PBEsol run on Au (space group Fm-3m), interstitial He at the 1/2⟨110⟩ 60° dislocation, Burgers vector 1/2⟨110⟩, line along ⟨110⟩, glide plane (111), one defect per 8.7 Å of line finished: bulk value of the shortest He bond length = 2.14 Å, Lowdin charge of He, bulk = 0.04 e